Simulation summary

| Formula | Space group | Theory | Computed E_gap [eV] |
|---|---|---|---|
| Nb5Bi | Cmmm | hybrid DFT (HSE06) | 0.00 |
| Al2As3BiGa2 | Cmm2 | hybrid DFT (HSE06) | 0.74 |